Simulation summary

PBEsol predicts that Fe5CoGe6 (P2/m) has a density of states within about 0.4 eV of the Fermi energy of 0.792 states/eV per atom, a degree of spin polarisation around E$_F$ of -50.14 % and a largest on-site spin moment of 1.448 μB. r2SCAN+D4 predicts that La$_4$Cu$_2$O (lanthanum copper oxide) (No. 139) has a density of states within about 0.4 eV of the Fermi energy of 0.774 states/eV per atom. HSE06 predicts that intermetallic Mg$_4$Ag$_6$InHg (No. 10) has a density of states within about 0.4 eV of the Fermi energy of 0.213 states/eV per atom. v2-sregTM predicts that intermetallic La$_3$Pt$_2$NiIn$_3$ (No. 189) has a density of states within about 0.4 eV of the Fermi energy of 0.695 states/eV per atom.